Simulation summary

Interstitial H (H_i) in rhombohedral HgGa4P4Se in R3m was studied in r2SCAN with HSE06 band edges, where its (-/+) charge transition level above the VBM equals 1.20 eV and its (-/+) charge transition level below the CBM equals 0.44 eV.
Within hybrid DFT (HSE06), a Si vacancy (V_Si) in hexagonal BaHfSi3O9 in P-6c2 (remark: further charges may be stable) is found to have a (0/2+) charge transition level above the VBM of 1.52 eV, a (0/2+) charge transition level below the CBM of 4.95 eV, a (-/0) charge transition level above the VBM of 2.50 eV, a (-/0) charge transition level below the CBM of 3.97 eV, a (2-/-) charge transition level above the VBM of 3.08 eV and a (2-/-) charge transition level below the CBM of 3.40 eV.